Computed values

When Mg on Cu's site in Cu2GaBS4 [I-4] (site 2c at 0 0.5 0.25) is calculated with DFT-HSE06, the charge-state transition level (1+/1−) referenced to the VBM is 2.38 eV and the charge-state transition level (1+/1−) under the CBM is 0.70 eV.